At the r2SCAN level, Cl_O in PZT 50/50 [R3m] (on the 9b site with 1 Ti + 1 Zr neighbours at a mean 2.05 Å) shows a distance from the Cl atom to its nearest neighbour, Ti (charge +1) of 2.35 Å and a displacement of the Cl atom from the lattice site (charge +1) of 0.26 Å.
At the r2SCAN level, interstitial Cl in rhombohedral BaTiO3 [R3m] (remark: the guest may have taken a host atom's site; this charge state isn't settled) shows a distance from the Cl atom to its nearest neighbour, Ti (charge +1) of 2.35 Å and a distance from the Cl atom to its nearest neighbour, Ti (charge -1) of 2.35 Å.